Simulation summary

the F-43m InAs host with yttrium incorporated at 3.12% of the indium lattice positions (5.6×10²⁰ cm⁻³) (periodic impurity array (q = 0), undoped r2SCAN+rVV10 latt. params., w/o SOC) was studied in TASK on r2SCAN geometries (remark: not checked against measurements), where its CB group velocity divided by that of the pristine host, corrected for supercell folding and taken at the level one electron per impurity atom would reach equals 0.96, its Bloch spectral weight of the unfolded CB where EF would lie if each dopant donated one electron equals 89 %, its Y character of the CB (at EF for 1 e⁻ per dopant) equals 1.4 % and its projected weight of the undoped conduction band on the atom to be replaced, at the level one electron per dopant would reach equals 1.8 %.
Within HSE06 on r2SCAN geometries, GaP:Be (F-43m, [Be] = 1.5×10²¹ cm⁻³, 6.25% of the Ga sublattice) (non-SOC calculation, ordered array of neutral impurities, host at its undoped r2SCAN lattice constants) (remark: not checked against measurements) is found to have a zone-folding-corrected Fermi velocity ratio vF(doped)/vF(undoped band) of 0.99, a Bloch character of the unfolded band at the Fermi energy of 98 %, a Be character of the band at the Fermi surface of 1.5 % and a host band weight on the substitution site before doping (at the Fermi surface) of 1.8 %.